Calculated properties

compound	space group	system	functional	remark	result
Sr₂CaNP	Imma, No. 74	on the lattice of Sr2CaNAs	PBEsol	-	hole conductivity effective mass (directional harmonic mean) 0.274 mₑ
BeCd2Te2Se	Cm	-	mBEEF	-	hole conductivity effective mass (directional harmonic mean) 0.308 mₑ
C9H5N	P-1	-	rVV10	-	hole conductivity effective mass (directional harmonic mean) 2.866 mₑ
SnCl₃Br	Pmn2₁, No. 31	at 0.5 GPa	PBEsol+D3(BJ)	-	hole conductivity effective mass (directional harmonic mean) 2.103 mₑ
LiLuPtGe	F4̄3m, No. 216	-	MS1	doubtful: the gap is so narrow that the bands may be inverted	hole conductivity effective mass (directional harmonic mean) 0.218 mₑ
Cs2UO2Cl4	C2/m	+0.75% biaxial strain in the (001) plane	LDA+U	doubtful	hole conductivity effective mass (directional harmonic mean) 3.975 mₑ
Pb2CdS3	Immm	-	PBEsol	-	hole conductivity effective mass (directional harmonic mean) 0.230 mₑ
monoclinic CBr4	C2/c	at 2 GPa	rVV10	-	hole conductivity effective mass (directional harmonic mean) 4.061 mₑ
C₁₄H₈S₂	P2₁/c, No. 14	-	r²SCAN+D3(BJ)	doubtful	hole conductivity effective mass (directional harmonic mean) 5.666 mₑ
GeO₂	C2/m, No. 12	-	PBEsol	doubtful	hole conductivity effective mass (directional harmonic mean) 3.597 mₑ
MgSiO₃	P2₁/c, No. 14	+3% biaxial strain in the (100) plane	r²SCAN+D3(BJ)	-	hole conductivity effective mass (directional harmonic mean) 5.642 mₑ; E_strain 10.49 meV/atom; avg. in-plane stress (+ = tension) 4.962 GPa
MgBeZn4S6	Cm	-2% uniaxial strain along [100]	PBEsol	-	hole conductivity effective mass (directional harmonic mean) 0.556 mₑ; E_strain 2.184 meV/atom; uniaxial tensile stress (negative in compression) -1.757 GPa